Calculated properties

cubic diamond (carbon), substitutional Cr (Cr_C), charge -1, spin 1/2, about D2d symmetry, nucleus: C with 4 C at 1.50 to 1.56 Å, 2.57 Å from the atom with the most spin, mean of 8 alike | HSE06 | smallest-magnitude principal value of the ¹³C hyperfine tensor: 3.09 MHz | principal ¹³C hyperfine coupling constant of intermediate magnitude: 3.35 MHz | largest-magnitude principal value of the ¹³C hyperfine tensor: 7.30 MHz | part of the ¹³C hyperfine constant a_iso due to core-electron spin polarization: -0.47 MHz